First-principles data

Crystal	Space group	System	Method	Result
HfSi2N4	Cc	-	PBEsol	lattice constant a 6.201 Å; lattice constant b 9.591 Å; lattice constant c 5.681 Å; density 6.513 g/cm³; mean distance to the nearest neighbour 1.761 Å; β of the conventional cell 118.7 °
TiSnSe4	-	2D form	PBEsol	lattice constant a 3.578 Å; lattice constant b 6.537 Å; mean distance to the nearest neighbour 2.581 Å; height between the outermost atoms 3.143 Å; shortest distance from Se to its first shell of neighbours 2.559 Å; longest distance from Se to its first shell of neighbours 2.736 Å